First-principles data

Pd<sub>2</sub>RuSc<sub>4</sub>Sn [R-3m] was studied in r2SCAN meta-GGA, where its average QTAIM atomic volume of Sc equals 11.1 Å³, its average QTAIM atomic volume of Ru equals 26.2 Å³, its average QTAIM atomic volume of Pd equals 24.6 Å³ and its average QTAIM atomic volume of Sn equals 29.2 Å³. Sc4ZrP5 [Immm] was studied in r2SCAN meta-GGA, where its average QTAIM atomic volume of Sc equals 10.5 Å³, its average QTAIM atomic volume of Zr equals 13.5 Å³ and its average QTAIM atomic volume of P equals 26.2 Å³. YGa2Sb [P4/mmm] was studied in r2SCAN meta-GGA, where its average QTAIM atomic volume of Y equals 16.0 Å³, its average QTAIM atomic volume of Ga equals 21.3 Å³ and its average QTAIM atomic volume of Sb equals 29.3 Å³. FePdAs [P21/m] was studied in r2SCAN meta-GGA, where its average QTAIM atomic volume of Fe equals 10.6 Å³, its average QTAIM atomic volume of Pd equals 16.6 Å³ and its average QTAIM atomic volume of As equals 16.7 Å³. Within r2SCAN meta-GGA, BiLa<sub>2</sub>O<sub>6</sub>Rh [P2<sub>1</sub>/c] is found to have an average QTAIM atomic volume of La of 18.3 Å³, an average QTAIM atomic volume of Bi of 16.6 Å³, an average QTAIM atomic volume of Rh of 12.2 Å³ and an average QTAIM atomic volume of O of 13.0 Å³. Within r2SCAN+U, As<sub>2</sub>FeO<sub>7</sub> [C2] is found to have an average QTAIM atomic volume of Fe of 6.9 Å³, an average QTAIM atomic volume of As of 7.4 Å³ and an average QTAIM atomic volume of O of 14.4 Å³. Within r2SCAN+rVV10, HgZnSe2 [Pnma] is found to have an average QTAIM atomic volume of Hg of 28.6 Å³, an average QTAIM atomic volume of Zn of 15.9 Å³ and an average QTAIM atomic volume of Se of 33.6 Å³. Ca6ZnIn5 [Cmmm] was studied in r2SCAN meta-GGA, where its average QTAIM atomic volume of Ca equals 15.6 Å³, its average QTAIM atomic volume of Zn equals 33.8 Å³ and its average QTAIM atomic volume of In equals 41.1 Å³. Within r2SCAN+rVV10, HfSiTe [P4/nmm] is found to have an average QTAIM atomic volume of Hf of 14.3 Å³, an average QTAIM atomic volume of Si of 18.5 Å³ and an average QTAIM atomic volume of Te of 33.7 Å³. CoCuY<sub>2</sub> [Amm2] was studied in r2SCAN meta-GGA, where its average QTAIM atomic volume of Y equals 17.6 Å³, its average QTAIM atomic volume of Co equals 25.2 Å³ and its average QTAIM atomic volume of Cu equals 23.6 Å³. Within r2SCAN meta-GGA, Au<sub>5</sub>In<sub>4</sub>Sn [I4/m] is found to have an average QTAIM atomic volume of Au of 26.5 Å³, an average QTAIM atomic volume of In of 19.2 Å³ and an average QTAIM atomic volume of Sn of 20.4 Å³. Within r2SCAN meta-GGA, Co<sub>2</sub>PaZr [Amm2] is found to have an average QTAIM atomic volume of Pa of 20.7 Å³, an average QTAIM atomic volume of Zr of 14.4 Å³ and an average QTAIM atomic volume of Co of 16.7 Å³. C<sub>4</sub>H<sub>2</sub>CuN<sub>2</sub>O<sub>2</sub> [C2/c] was studied in r2SCAN+rVV10, where its average QTAIM atomic volume of Cu equals 11.0 Å³, its average QTAIM atomic volume of C equals 9.4 Å³, its average QTAIM atomic volume of O equals 14.7 Å³, its average QTAIM atomic volume of N equals 11.2 Å³ and its average QTAIM atomic volume of H equals 5.9 Å³. Within r2SCAN+rVV10, In4SnBr6 [P4/mnc] is found to have an average QTAIM atomic volume of In of 29.0 Å³, an average QTAIM atomic volume of Sn of 21.5 Å³ and an average QTAIM atomic volume of Br of 34.8 Å³. Co<sub>8</sub>VY<sub>3</sub> [R3m] was studied in r2SCAN meta-GGA, where its average QTAIM atomic volume of Y equals 14.7 Å³, its average QTAIM atomic volume of V equals 12.0 Å³ and its average QTAIM atomic volume of Co equals 15.4 Å³. BaNNb<sub>3</sub>O<sub>7</sub> [Cm] was studied in r2SCAN meta-GGA, where its average QTAIM atomic volume of Ba equals 26.2 Å³, its average QTAIM atomic volume of Nb equals 9.8 Å³, its average QTAIM atomic volume of O equals 15.2 Å³ and its average QTAIM atomic volume of N equals 17.0 Å³. Within r2SCAN meta-GGA, AuSc [Cmcm] is found to have an average QTAIM atomic volume of Sc of 11.3 Å³ and an average QTAIM atomic volume of Au of 28.6 Å³. Within r2SCAN meta-GGA, La<sub>8</sub>Ru<sub>2</sub>Zn [C2/m] is found to have an average QTAIM atomic volume of La of 35.9 Å³, an average QTAIM atomic volume of Ru of 28.6 Å³ and an average QTAIM atomic volume of Zn of 24.9 Å³. Within r2SCAN+U, CrLi<sub>2</sub>MnO<sub>8</sub>P<sub>2</sub> [P2<sub>1</sub>/m] is found to have an average QTAIM atomic volume of Li of 3.2 Å³, an average QTAIM atomic volume of Mn of 10.4 Å³, an average QTAIM atomic volume of Cr of 10.8 Å³, an average QTAIM atomic volume of P of 2.8 Å³ and an average QTAIM atomic volume of O of 14.6 Å³. Within r2SCAN meta-GGA, Ni<sub>5</sub>Rh<sub>4</sub> [I4/mmm] is found to have an average QTAIM atomic volume of Ni of 10.7 Å³ and an average QTAIM atomic volume of Rh of 14.2 Å³. NiCuGa [Cm] was studied in r2SCAN meta-GGA, where its average QTAIM atomic volume of Ni equals 12.0 Å³, its average QTAIM atomic volume of Cu equals 11.5 Å³ and its average QTAIM atomic volume of Ga equals 12.1 Å³. Within r2SCAN meta-GGA, AuCaMgZn [F-43m] is found to have an average QTAIM atomic volume of Ca of 13.0 Å³, an average QTAIM atomic volume of Mg of 7.5 Å³, an average QTAIM atomic volume of Au of 35.5 Å³ and an average QTAIM atomic volume of Zn of 26.3 Å³. Within r2SCAN+rVV10, (H<sub>3</sub>O)Ga(H<sub>5</sub>O<sub>2</sub>)F<sub>5</sub>·2H<sub>2</sub>O [Pc] is found to have an average QTAIM atomic volume of Ga of 6.4 Å³, an average QTAIM atomic volume of O of 18.2 Å³, an average QTAIM atomic volume of H of 1.5 Å³ and an average QTAIM atomic volume of F of 14.9 Å³. BRh<sub>6</sub>Zn<sub>2</sub> [Fm-3m] was studied in r2SCAN meta-GGA, where its average QTAIM atomic volume of Rh equals 15.3 Å³, its average QTAIM atomic volume of Zn equals 11.0 Å³ and its average QTAIM atomic volume of B equals 5.2 Å³. Within r2SCAN meta-GGA, HfPtRhSc [F-43m] is found to have an average QTAIM atomic volume of Sc of 10.0 Å³, an average QTAIM atomic volume of Hf of 13.3 Å³, an average QTAIM atomic volume of Rh of 21.9 Å³ and an average QTAIM atomic volume of Pt of 24.7 Å³. HoMn<sub>2</sub> [Fd-3m] was studied in r2SCAN meta-GGA, where its average QTAIM atomic volume of Ho equals 18.2 Å³ and its average QTAIM atomic volume of Mn equals 20.4 Å³. GaMgPt [P6<sub>3</sub>/mmc] was studied in r2SCAN meta-GGA, where its average QTAIM atomic volume of Mg equals 5.6 Å³, its average QTAIM atomic volume of Pt equals 27.6 Å³ and its average QTAIM atomic volume of Ga equals 15.3 Å³. Na<sub>2</sub>Co(SeO<sub>4</sub>)<sub>2</sub>·2H<sub>2</sub>O [P-1] was studied in r2SCAN+U, where its average QTAIM atomic volume of Na equals 8.7 Å³, its average QTAIM atomic volume of Co equals 9.3 Å³, its average QTAIM atomic volume of H equals 1.5 Å³, its average QTAIM atomic volume of Se equals 8.2 Å³ and its average QTAIM atomic volume of O equals 15.6 Å³. Within r2SCAN+rVV10, Ba<sub>6</sub>CuRh<sub>2</sub> [C2/m] is found to have an average QTAIM atomic volume of Ba of 44.0 Å³, an average QTAIM atomic volume of Rh of 40.5 Å³ and an average QTAIM atomic volume of Cu of 38.2 Å³. FePTi [Pnma] was studied in r2SCAN meta-GGA, where its average QTAIM atomic volume of Ti equals 9.6 Å³, its average QTAIM atomic volume of Fe equals 11.3 Å³ and its average QTAIM atomic volume of P equals 16.8 Å³. As<sub>2</sub>Au<sub>2</sub>Ba [C2/m] was studied in r2SCAN meta-GGA, where its average QTAIM atomic volume of Ba equals 25.2 Å³, its average QTAIM atomic volume of Au equals 23.5 Å³ and its average QTAIM atomic volume of As equals 22.4 Å³. C<sub>12</sub>H<sub>11</sub>BrN<sub>2</sub>O<sub>2</sub>S [P-1] was studied in r2SCAN+rVV10, where its average QTAIM atomic volume of C equals 9.7 Å³, its average QTAIM atomic volume of H equals 4.8 Å³, its average QTAIM atomic volume of O equals 18.2 Å³, its average QTAIM atomic volume of N equals 13.6 Å³, its average QTAIM atomic volume of S equals 21.2 Å³ and its average QTAIM atomic volume of Br equals 41.8 Å³.